crystal	symmetry	system	method	result
Zr4Tl2C3	P-3m1	-	r²SCAN	cell volume per atom 17.1 Å³/atom
ThHfO4	I41/a	-	r²SCAN	ΔE_f -3.94 eV per atom
NdAcON(111)	P4/mmm	-	r²SCAN	E_vac − E_F 2.75 eV
Na2MgSnSi4O12	C2	point defect F_O	the study of a defect in HSE06 (on r2SCAN's structures)	impurity donor depth below the bottom of the conduction band with the HSE06 hybrid functional 1.44 eV; defect acceptor ionization energy E_A − E_V calculated with HSE06 4.24 eV; HSE06 depth of the defect's deepest level from the nearer band edge 1.44 eV